DFT results

a Se vacancy with added 2 F near the interface of amorphous Al2O3 on monolayer WSe2 (1.6 Å into the monolayer WSe2 from interface 1) was studied in HSE06+D3(BJ) (remark: one site in one model; the passivant doesn't stay bonded at the defect; not checked against measurements), where its binding energy (positive if bound) relative to 2 free F atoms (Fermi level at the CBM of monolayer WSe2) equals 9.85 eV.
an O vacancy with added 2 F near the interface of SiO2 on the polar faces of 4H-SiC (2.6 Å into the amorphous SiO2 from interface 1, the Si face, (0001), of 4H-SiC against SiO2) was studied in HISS (remark: one site in one model; not checked against measurements), where its binding energy of 2 F relative to free atoms (positive = bound), in charge state 0 before and after equals 10.39 eV, its binding energy (positive if bound) relative to 2 free F atoms (Fermi level at the VBM of 4H-SiC) equals 8.46 eV, its binding energy (positive if bound) relative to 2 free F atoms (Fermi level at mid-gap of 4H-SiC) equals 10.39 eV and its binding energy (positive if bound) relative to 2 free F atoms (Fermi level at the CBM of 4H-SiC) equals 10.39 eV.
Within HISS, O-deficient site (V_O) with 2 F added, close to the a-La2O3/a-SiO2 interface (1.8 Å into the amorphous La2O3 from interface 1) (remark: one site in one model; includes a wider rearrangement of the stack; not checked against measurements) is found to have a binding energy of 2 F relative to free atoms (positive = bound), in charge state 0 before and after of 14.41 eV and a total detachment energy of 2 F to free atoms, Fermi level at the conduction band edge of amorphous La2O3 of 14.41 eV.